Computed values

## cubic gallium arsenide, W_{Ga}, defect charge +1, spin moment 2 μB, concentration 1·10²⁰ cm⁻³, neglecting scattering by free electrons and holes
HSE06 (partly with r2SCAN force constants) + T-matrix and Boltzmann transport results
remark: the same calculation in r2SCAN missed its lab check on dopants that give free carriers; leaves out scattering by the defect's spin or reorientation
mean rate of pure mass-difference scattering of phonons by defects at 0.5 THz: 0.030 ns⁻¹
mean rate of pure mass-difference scattering of phonons by defects at 1 THz: 0.79 ns⁻¹
mean rate of pure mass-difference scattering of phonons by defects at 1.5 THz: 14 ns⁻¹
mean rate of pure mass-difference scattering of phonons by defects at 2 THz: 66 ns⁻¹
mean rate of pure mass-difference scattering of phonons by defects at 3 THz: 23 ns⁻¹
mean rate of pure mass-difference scattering of phonons by defects at 4 THz: 6.9 ns⁻¹

## monoclinic hafnium oxide, H_{O}, O site with CN = 3, charge q = -1, H off-site in the optimized geometry, carrier scattering excluded, defect conc. 1E20/cm³
r2SCAN + T-matrix and Boltzmann transport results
remark: this method missed its lab check on dopants that give free carriers; the change in the bonds probably reaches beyond the atoms calculated; the host's anharmonic force constants fit less well than usual
mean rate of pure mass-difference scattering of phonons by defects at 1.5 THz: 0.0082 ns⁻¹
mean rate of pure mass-difference scattering of phonons by defects at 2 THz: 0.023 ns⁻¹
mean rate of pure mass-difference scattering of phonons by defects at 3 THz: 0.10 ns⁻¹
mean rate of pure mass-difference scattering of phonons by defects at 4 THz: 0.52 ns⁻¹
mean rate of pure mass-difference scattering of phonons by defects at 6 THz: 6.9 ns⁻¹
mean rate of pure mass-difference scattering of phonons by defects at 8 THz: 27 ns⁻¹

## corundum-type gallium oxide, Ge_{Ga}, 1×10²⁰ cm⁻³ of defects in the +1 charge state, neglecting phonon-carrier scattering
r2SCAN + T-matrix and Boltzmann transport results
remark: this method missed its lab check on dopants that give free carriers
mean rate of pure mass-difference scattering of phonons by defects at 1.5 THz: 0.00044 ns⁻¹
mean rate of pure mass-difference scattering of phonons by defects at 2 THz: 0.0016 ns⁻¹
mean rate of pure mass-difference scattering of phonons by defects at 3 THz: 0.012 ns⁻¹
mean rate of pure mass-difference scattering of phonons by defects at 4 THz: 0.088 ns⁻¹
mean rate of pure mass-difference scattering of phonons by defects at 6 THz: 0.16 ns⁻¹
mean rate of pure mass-difference scattering of phonons by defects at 8 THz: 0.22 ns⁻¹

## w-aluminum nitride, Ge_{Al}, 1×10²⁰ cm⁻³ of defects in the +1 charge state, neglecting phonon-carrier scattering
r2SCAN + T-matrix and Boltzmann transport results
remark: this method missed its lab check on dopants that give free carriers
mean rate of pure mass-difference scattering of phonons by defects at 2 THz: 0.38 ns⁻¹
mean rate of pure mass-difference scattering of phonons by defects at 3 THz: 2.5 ns⁻¹
mean rate of pure mass-difference scattering of phonons by defects at 4 THz: 13 ns⁻¹
mean rate of pure mass-difference scattering of phonons by defects at 6 THz: 160 ns⁻¹
mean rate of pure mass-difference scattering of phonons by defects at 8 THz: 60 ns⁻¹
mean rate of pure mass-difference scattering of phonons by defects at 12 THz: 55 ns⁻¹

## 3C-silicon carbide (space group F-43m), P_{C}, 1×10²⁰ cm⁻³ of defects in the +1 charge state, neglecting phonon-carrier scattering
r2SCAN + T-matrix and Boltzmann transport results
remark: this method missed its lab check on dopants that give free carriers
mean rate of pure mass-difference scattering of phonons by defects at 2 THz: 0.031 ns⁻¹
mean rate of pure mass-difference scattering of phonons by defects at 3 THz: 0.17 ns⁻¹
mean rate of pure mass-difference scattering of phonons by defects at 4 THz: 0.63 ns⁻¹
mean rate of pure mass-difference scattering of phonons by defects at 6 THz: 4.9 ns⁻¹
mean rate of pure mass-difference scattering of phonons by defects at 8 THz: 26 ns⁻¹
mean rate of pure mass-difference scattering of phonons by defects at 12 THz: 16 ns⁻¹

## B1 magnesium oxide, As_{Mg}, 1×10²⁰ cm⁻³ of defects in the +3 charge state, neglecting phonon-carrier scattering
HSE06 (partly with r2SCAN force constants) + T-matrix and Boltzmann transport results
remark: the same calculation in r2SCAN missed its lab check on dopants that give free carriers
mean rate of pure mass-difference scattering of phonons by defects at 2 THz: 0.51 ns⁻¹
mean rate of pure mass-difference scattering of phonons by defects at 3 THz: 4.1 ns⁻¹
mean rate of pure mass-difference scattering of phonons by defects at 4 THz: 29 ns⁻¹
mean rate of pure mass-difference scattering of phonons by defects at 6 THz: 160 ns⁻¹
mean rate of pure mass-difference scattering of phonons by defects at 8 THz: 34 ns⁻¹
mean rate of pure mass-difference scattering of phonons by defects at 12 THz: 20 ns⁻¹

## indium gallium zinc oxide (space group R3m), Li_{In}, ordered structure, -2 charge state, defect concentration 1×10²⁰ cm⁻³, electron-phonon scattering neglected
HSE06 (partly with r2SCAN force constants) + T-matrix and Boltzmann transport results
remark: the same calculation in r2SCAN missed its lab check on dopants that give free carriers; the real, disordered material conducts heat much less well; rough, as an atom is too loosely held to be harmonic
mean rate of pure mass-difference scattering of phonons by defects at 0.5 THz: 0.012 ns⁻¹
mean rate of pure mass-difference scattering of phonons by defects at 1 THz: 0.18 ns⁻¹
mean rate of pure mass-difference scattering of phonons by defects at 1.5 THz: 0.87 ns⁻¹
mean rate of pure mass-difference scattering of phonons by defects at 2 THz: 2.0 ns⁻¹
mean rate of pure mass-difference scattering of phonons by defects at 3 THz: 12 ns⁻¹
mean rate of pure mass-difference scattering of phonons by defects at 4 THz: 31 ns⁻¹

## rutile tin dioxide (space group P4_2/mnm), Mo_{Sn}, 1×10²⁰ cm⁻³ of defects in the +2 charge state, neglecting phonon-carrier scattering
HSE06 (partly with r2SCAN force constants) + T-matrix and Boltzmann transport results
remark: the same calculation in r2SCAN missed its lab check on dopants that give free carriers; the change in the bonds probably reaches beyond the atoms calculated
mean rate of pure mass-difference scattering of phonons by defects at 1.5 THz: 0.030 ns⁻¹
mean rate of pure mass-difference scattering of phonons by defects at 2 THz: 0.11 ns⁻¹
mean rate of pure mass-difference scattering of phonons by defects at 3 THz: 0.86 ns⁻¹
mean rate of pure mass-difference scattering of phonons by defects at 4 THz: 5.6 ns⁻¹
mean rate of pure mass-difference scattering of phonons by defects at 6 THz: 7.5 ns⁻¹
mean rate of pure mass-difference scattering of phonons by defects at 8 THz: 4.2 ns⁻¹

## wurtzite zinc oxide (space group P6_3mc), Sc_{Zn}, 1×10²⁰ cm⁻³ of defects in the +1 charge state, neglecting phonon-carrier scattering
r2SCAN + T-matrix and Boltzmann transport results
remark: this method missed its lab check on dopants that give free carriers
mean rate of pure mass-difference scattering of phonons by defects at 1.5 THz: 0.088 ns⁻¹
mean rate of pure mass-difference scattering of phonons by defects at 2 THz: 0.30 ns⁻¹
mean rate of pure mass-difference scattering of phonons by defects at 3 THz: 3.6 ns⁻¹
mean rate of pure mass-difference scattering of phonons by defects at 4 THz: 8.3 ns⁻¹

## wurtzite beryllium oxide, Mg_{Be}, 1×10²⁰ cm⁻³ of defects in the -2 charge state, neglecting phonon-carrier scattering
HSE06 (partly with r2SCAN force constants) + T-matrix and Boltzmann transport results
remark: the same calculation in r2SCAN missed its lab check on dopants that give free carriers
mean rate of pure mass-difference scattering of phonons by defects at 3 THz: 0.15 ns⁻¹
mean rate of pure mass-difference scattering of phonons by defects at 4 THz: 0.54 ns⁻¹
mean rate of pure mass-difference scattering of phonons by defects at 6 THz: 4.0 ns⁻¹
mean rate of pure mass-difference scattering of phonons by defects at 8 THz: 25 ns⁻¹
mean rate of pure mass-difference scattering of phonons by defects at 12 THz: 45 ns⁻¹
mean rate of pure mass-difference scattering of phonons by defects at 16 THz: 65 ns⁻¹

## zinc-blende indium phosphide (space group F-43m), Sn_{P}, 1×10²⁰ cm⁻³ of defects in the -1 charge state, neglecting phonon-carrier scattering
HSE06 (partly with r2SCAN force constants) + T-matrix and Boltzmann transport results
remark: the same calculation in r2SCAN missed its lab check on dopants that give free carriers
mean rate of pure mass-difference scattering of phonons by defects at 0.5 THz: 0.028 ns⁻¹
mean rate of pure mass-difference scattering of phonons by defects at 1 THz: 0.68 ns⁻¹
mean rate of pure mass-difference scattering of phonons by defects at 1.5 THz: 9.3 ns⁻¹
mean rate of pure mass-difference scattering of phonons by defects at 2 THz: 19 ns⁻¹
mean rate of pure mass-difference scattering of phonons by defects at 3 THz: 7.4 ns⁻¹

## alpha-alumina, Cu_{Al}, defect charge -2, Cu in a relaxed off-site position, scattering by free carriers excluded, 1e20 defects per cm³
HSE06 (partly with r2SCAN force constants) + T-matrix and Boltzmann transport results
remark: the same calculation in r2SCAN missed its lab check on dopants that give free carriers
mean rate of pure mass-difference scattering of phonons by defects at 2 THz: 0.15 ns⁻¹
mean rate of pure mass-difference scattering of phonons by defects at 3 THz: 0.99 ns⁻¹
mean rate of pure mass-difference scattering of phonons by defects at 4 THz: 4.6 ns⁻¹
mean rate of pure mass-difference scattering of phonons by defects at 6 THz: 85 ns⁻¹
mean rate of pure mass-difference scattering of phonons by defects at 8 THz: 80 ns⁻¹
mean rate of pure mass-difference scattering of phonons by defects at 12 THz: 36 ns⁻¹

## B3 aluminum arsenide, Sn_{Al}, 1×10²⁰ cm⁻³ of defects in the +1 charge state, neglecting phonon-carrier scattering
PBEsol (partly with r2SCAN force constants) + T-matrix and Boltzmann transport results
remark: the same calculation in r2SCAN missed its lab check on dopants that give free carriers
mean rate of pure mass-difference scattering of phonons by defects at 0.5 THz: 0.032 ns⁻¹
mean rate of pure mass-difference scattering of phonons by defects at 1 THz: 0.75 ns⁻¹
mean rate of pure mass-difference scattering of phonons by defects at 1.5 THz: 9.2 ns⁻¹
mean rate of pure mass-difference scattering of phonons by defects at 2 THz: 79 ns⁻¹
mean rate of pure mass-difference scattering of phonons by defects at 3 THz: 27 ns⁻¹
mean rate of pure mass-difference scattering of phonons by defects at 4 THz: 24 ns⁻¹

## rutile germanium dioxide, As_{Ge}, 1×10²⁰ cm⁻³ of defects in the +1 charge state, neglecting phonon-carrier scattering
PBEsol (partly with r2SCAN force constants) + T-matrix and Boltzmann transport results
remark: the same calculation in r2SCAN missed its lab check on dopants that give free carriers; the change in the bonds probably reaches beyond the atoms calculated
mean rate of pure mass-difference scattering of phonons by defects at 1.5 THz: 0.00020 ns⁻¹
mean rate of pure mass-difference scattering of phonons by defects at 2 THz: 0.00066 ns⁻¹
mean rate of pure mass-difference scattering of phonons by defects at 3 THz: 0.0044 ns⁻¹
mean rate of pure mass-difference scattering of phonons by defects at 4 THz: 0.026 ns⁻¹
mean rate of pure mass-difference scattering of phonons by defects at 6 THz: 0.12 ns⁻¹
mean rate of pure mass-difference scattering of phonons by defects at 8 THz: 0.069 ns⁻¹

## zinc-blende boron phosphide (space group F-43m), Mo_{B}, defect charge +1, spin moment 2 μB, concentration 1·10²⁰ cm⁻³, neglecting scattering by free electrons and holes
PBEsol (partly with r2SCAN force constants) + T-matrix and Boltzmann transport results
remark: the same calculation in r2SCAN missed its lab check on dopants that give free carriers; leaves out scattering by the defect's spin or reorientation; from a small supercell, whose images affect the defect strongly
mean rate of pure mass-difference scattering of phonons by defects at 1.5 THz: 0.34 ns⁻¹
mean rate of pure mass-difference scattering of phonons by defects at 2 THz: 1.3 ns⁻¹
mean rate of pure mass-difference scattering of phonons by defects at 3 THz: 12 ns⁻¹
mean rate of pure mass-difference scattering of phonons by defects at 4 THz: 120 ns⁻¹
mean rate of pure mass-difference scattering of phonons by defects at 6 THz: 130 ns⁻¹
mean rate of pure mass-difference scattering of phonons by defects at 8 THz: 72 ns⁻¹

## diamond (carbon), Zn_{C}, defect charge +1, spin moment 3 μB, concentration 1·10²⁰ cm⁻³, neglecting scattering by free electrons and holes
PBEsol (partly with r2SCAN force constants) + T-matrix and Boltzmann transport results
remark: the same calculation in r2SCAN missed its lab check on dopants that give free carriers; leaves out scattering by the defect's spin or reorientation; from a small supercell, whose images affect the defect strongly
mean rate of pure mass-difference scattering of phonons by defects at 4 THz: 1.2 ns⁻¹
mean rate of pure mass-difference scattering of phonons by defects at 6 THz: 10 ns⁻¹
mean rate of pure mass-difference scattering of phonons by defects at 8 THz: 83 ns⁻¹
mean rate of pure mass-difference scattering of phonons by defects at 12 THz: 250 ns⁻¹
mean rate of pure mass-difference scattering of phonons by defects at 16 THz: 75 ns⁻¹
mean rate of pure mass-difference scattering of phonons by defects at 24 THz: 78 ns⁻¹

## β-Si3N4 (space group P63/m), Mg on Si's site, neutral, 2 unpaired electrons, 1e20 defects/cm³
r2SCAN + T-matrix and Boltzmann transport results
remark: this method missed its lab check; leaves out scattering by the defect's spin or reorientation; this method makes the pure crystal's conductivity far too high; the force constants are rough; sensitive to a small gap between the defect's levels
mean rate of pure mass-difference scattering of phonons by defects at 2 THz: 0.0023 ns⁻¹
mean rate of pure mass-difference scattering of phonons by defects at 3 THz: 0.016 ns⁻¹
mean rate of pure mass-difference scattering of phonons by defects at 4 THz: 0.039 ns⁻¹
mean rate of pure mass-difference scattering of phonons by defects at 6 THz: 0.25 ns⁻¹
mean rate of pure mass-difference scattering of phonons by defects at 8 THz: 0.95 ns⁻¹
mean rate of pure mass-difference scattering of phonons by defects at 12 THz: 1.4 ns⁻¹

## sphalerite zinc selenide, Be_{Zn}, neutral defects at 1e20 cm⁻³
PBEsol (partly with r2SCAN force constants) + T-matrix and Boltzmann transport results
remark: the same calculation in r2SCAN missed its lab check; a lower structure may have been missed; this charge state may not be the stable one
mean rate of pure mass-difference scattering of phonons by defects at 0.5 THz: 0.014 ns⁻¹
mean rate of pure mass-difference scattering of phonons by defects at 1 THz: 0.28 ns⁻¹
mean rate of pure mass-difference scattering of phonons by defects at 1.5 THz: 2.2 ns⁻¹
mean rate of pure mass-difference scattering of phonons by defects at 2 THz: 13 ns⁻¹
mean rate of pure mass-difference scattering of phonons by defects at 3 THz: 51 ns⁻¹

## zinc-blende GaP (space group F-43m), As on Ga's site, charge +2, no free-carrier scattering, 1e20 defects/cm³
HSE06 (partly with r2SCAN force constants) + T-matrix and Boltzmann transport results
remark: the same calculation in r2SCAN missed its lab check on dopants that give free carriers
mean rate of pure mass-difference scattering of phonons by defects at 0.5 THz: 5e-05 ns⁻¹
mean rate of pure mass-difference scattering of phonons by defects at 1 THz: 0.00091 ns⁻¹
mean rate of pure mass-difference scattering of phonons by defects at 1.5 THz: 0.0059 ns⁻¹
mean rate of pure mass-difference scattering of phonons by defects at 2 THz: 0.029 ns⁻¹
mean rate of pure mass-difference scattering of phonons by defects at 3 THz: 0.52 ns⁻¹

## zinc-blende indium arsenide (space group F-43m), O_{As}, 1×10²⁰ cm⁻³ of defects in the +1 charge state, neglecting phonon-carrier scattering
HSE06 (partly with r2SCAN force constants) + T-matrix and Boltzmann transport results
remark: the same calculation in r2SCAN missed its lab check on dopants that give free carriers
mean rate of pure mass-difference scattering of phonons by defects at 0.5 THz: 0.014 ns⁻¹
mean rate of pure mass-difference scattering of phonons by defects at 1 THz: 0.28 ns⁻¹
mean rate of pure mass-difference scattering of phonons by defects at 1.5 THz: 2.8 ns⁻¹
mean rate of pure mass-difference scattering of phonons by defects at 2 THz: 8.7 ns⁻¹

## diamond cubic silicon (space group Fd-3m), Nb_{Si}, defect charge +1, Nb in a relaxed off-site position, scattering by free carriers excluded, 1e20 defects per cm³
r2SCAN + T-matrix and Boltzmann transport results
remark: this method missed its lab check on dopants that give free carriers
mean rate of pure mass-difference scattering of phonons by defects at 1 THz: 0.16 ns⁻¹
mean rate of pure mass-difference scattering of phonons by defects at 1.5 THz: 1.0 ns⁻¹
mean rate of pure mass-difference scattering of phonons by defects at 2 THz: 4.7 ns⁻¹
mean rate of pure mass-difference scattering of phonons by defects at 3 THz: 130 ns⁻¹
mean rate of pure mass-difference scattering of phonons by defects at 4 THz: 94 ns⁻¹
mean rate of pure mass-difference scattering of phonons by defects at 6 THz: 51 ns⁻¹

## bixbyite indium oxide, Ga_{In}, In position of site symmetry S6, defect charge +2, defect density 1E20/cm³, electron-phonon scattering not included
HSE06 (partly with r2SCAN force constants) + T-matrix and Boltzmann transport results
remark: the same calculation in r2SCAN missed its lab check on dopants that give free carriers; rough, as an atom is too loosely held to be harmonic
mean rate of pure mass-difference scattering of phonons by defects at 0.5 THz: 0.0022 ns⁻¹
mean rate of pure mass-difference scattering of phonons by defects at 1 THz: 0.035 ns⁻¹
mean rate of pure mass-difference scattering of phonons by defects at 1.5 THz: 0.18 ns⁻¹
mean rate of pure mass-difference scattering of phonons by defects at 2 THz: 0.62 ns⁻¹
mean rate of pure mass-difference scattering of phonons by defects at 3 THz: 6.8 ns⁻¹
mean rate of pure mass-difference scattering of phonons by defects at 4 THz: 17 ns⁻¹

## cubic gallium antimonide, Sn_{Ga}, 1×10²⁰ cm⁻³ of defects in the +1 charge state, neglecting phonon-carrier scattering
HSE06 (partly with r2SCAN force constants) + T-matrix and Boltzmann transport results
remark: the same calculation in r2SCAN missed its lab check on dopants that give free carriers
mean rate of pure mass-difference scattering of phonons by defects at 0.5 THz: 0.0086 ns⁻¹
mean rate of pure mass-difference scattering of phonons by defects at 1 THz: 0.23 ns⁻¹
mean rate of pure mass-difference scattering of phonons by defects at 1.5 THz: 5.3 ns⁻¹
mean rate of pure mass-difference scattering of phonons by defects at 2 THz: 9.3 ns⁻¹
mean rate of pure mass-difference scattering of phonons by defects at 3 THz: 1.3 ns⁻¹